Computed values

rev-vdW-DF2 run on the reaction CoO(Cp)* → Co(Cp)* + O* on Co(0001) finished: imaginary frequency of the transition state (magnitude, rigid slab) = 127 cm^-1, total net Bader charge of the adsorbed species in the TS geometry = -0.68 e, ZPE correction to Ea,fwd = -0.04 eV
rev-vdW-DF2 run on Al(acac)(CH₃)₂* → Al(acac)(CH₃)* + CH₃* on Mo(111), acac: acetylacetonate finished: imaginary frequency of the transition state (magnitude, rigid slab) = 135 cm^-1, total net Bader charge of the adsorbed species in the TS geometry = -1.33 e, ZPE correction to Ea,fwd = -0.06 eV
PBE0-D3(BJ) run on gas-phase reaction CH3CH2NH2 → C2H4 + NH3 finished: imaginary frequency of the transition state (magnitude) = 1081 cm^-1, breaking C-H bond distance at the TS = 1.75 Å, breaking C-N bond distance at the TS = 1.57 Å, dTS(N-H), forming bond = 1.136 Å